We ran one-shot HSE06 on r2SCAN+rVV10 orbitals and geometries on a free-standing (010) film of 5 cation layers cut from polar orthorhombic (Pca21) HfO2 (polar axis c, bare) (remark: not checked against measurements; it may have no barrier to the lower form; only metastable) and found that its E_surf (mean of both faces) is 2.0 J m-2 and its energy difference E − Em (m: bulk monoclinic P21/c phase) is 719.2 meV per cation.

We ran LDA on r2SCAN+rVV10 geometries on a vacuum-separated Hf0.5Zr0.5O2 (-111) slab containing 2 cation layers and constructed from the monoclinic structure (space group P21/c) (alternating Hf and Zr planes, 4 H2O adsorbed per 44 Å² cell on each surface) (remark: the same calculation in r2SCAN+rVV10 missed its lab check) and found that its E_surf (mean of both faces, relative to the crystal and free H2O at 0 K) is -0.8 J m-2 and its adsorption energy per H2O relative to the bare film (negative if favorable) is -1.460 eV.

We ran one-shot HSE06 on r2SCAN+rVV10 orbitals and geometries on a free-standing (100) film of 6 cation layers cut from antipolar orthorhombic (Pbca) ZrO2 (indexed on a 10.1 × 5.3 × 5.1 Å cell, at +3% biaxial strain, bare) (remark: not checked against measurements; it may have no barrier to the lower form; only metastable) and found that its E_surf (mean of both faces, relative to the equally strained crystal) is 1.6 J m-2 and its energy above the unstrained bulk P21/c phase is 600.1 meV per cation.